Simulation summary

## Hf4Se4Te3S (space group No. 156), 2D slab, thickness 1 layer
optB88-vdW results
remark: doubtful
CBM depth below vacuum: 5.04 eV

## GeSi3 (space group No. 63), (001) face, H-terminated 5.9 Å slab
DFT (PBE) results
CBM depth below vacuum: 3.30 eV

## alpha-quartz SiO2 (space group P3221), (0001) surface, 7.3 Å film
HSE06@PBE results
CBM depth below vacuum: 4.34 eV
lab value: SiO2 (amorphous): electron affinity = 0.9 eV (300 K, approximate)

## Sc5InN6 (space group No. 12), (100) face, thickness t = 9.6 Å
HSE03 results
CBM depth below vacuum: 2.41 eV

## HfSnMoS6, 2D slab
DFT (PBEsol) results
CBM depth below vacuum: 5.52 eV

## zinc-blende HgSe (space group F-43m), (110) surface, 13.1 Å film
optB88-vdW results
CBM depth below vacuum: 5.30 eV

## Sr2SbPSe6, sheet
PBE+D3 results
remark: doubtful
CBM depth below vacuum: 4.61 eV

## NaBeAs (space group No. 194), (11-20) face, thickness t = 5.7 Å
DFT (PBEsol) results
CBM depth below vacuum: 3.27 eV

## WMoTe4 (space group No. 8), 2D slab, 2L
rev-vdW-DF2 results
remark: doubtful
CBM depth below vacuum: 3.78 eV

## SiGe (space group No. 166), (0001) face, H-terminated 6.4 Å slab
WC results
CBM depth below vacuum: 3.20 eV

## Li2GeO3 (space group No. 36), (100) face, thickness t = 14.4 Å
DFT (PBEsol) results
CBM depth below vacuum: 2.50 eV

## MgZn2O3 (space group No. 44), (010) face, thickness t = 9.7 Å
DFT (PBEsol) results
CBM depth below vacuum: 4.46 eV